First-principles data

At the r2SCAN+D3(BJ) level, LuVAsO (Pmma) shows a net magnetic moment of 0.00 μB/atom.
According to r2SCAN, RbKNaCuF$_{6}$ (F$\bar{4}$3m) has a net magnetic moment of 0.20 μB/atom.
At the PBEsol+SOC level, FeF$_{2}$ (I4/mmm) shows a net magnetic moment of 0.00 μB/atom. Experimentally, FeF2 (amorphous) has a saturation moment per atom of 1.3 μB (film, approximate; saturated at high field, below 21 K, magnetization).
At the rev-vdW-DF2 level, CrSiO3 (Pmma) (on the lattice of ZnSiO3) shows a net magnetic moment of 0.80 μB/atom.